First-principles data

Task: estimate the ωB97M-V/SMD//B3LYP-D4 with no outer waters result for [Cu(C₂H₃N)(H₂O)₃]+ in water (distorted tetrahedral, singlet, ligand bound by 1 N; ligand, in any protonation state: acetonitrile).
Answer: Wiberg bond order from Cu to the ligand's N 0.28 and Wiberg bond order from Cu to water 0.09